A nitrogen-on-oxygen substitution (6-fold site) in tetragonal perovskite SrHfO3 (1/18 substitution) was studied in PBEsol, where its cell length a equals 5.704 Å, its lattice parameter c equals 8.311 Å, its ⟨d⟩ from the doped site to its 2 NNs equals 2.116 Å and its ΔV/V (per-atom volumes) equals 0.624 %.